First-principles data

KLiAg6Se4 (Cm) by PBEsol -> average distance from K to its 18 nearest neighbors 3.767 Å, average distance from Li to its 18 nearest neighbors 3.765 Å